According to DFT-PBEsol, a neutral native Al interstitial in AlAs (space group Imm2, no. 44) (32-atom supercell at -1.6% (110) epitaxial strain) has a displacement d_max of the most displaced host atom of 0.187 Å.